compound; symmetry; case; theory; average DOS within approximately ±0.2 eV of the Fermi level [states/eV per atom]; mean carrier speed at the Fermi energy [10⁵ m/s]
γ-TiCu; P4/nmm, No. 129; +0.75% (110) biaxial strain; LDA (VWN); 0.605; 3.853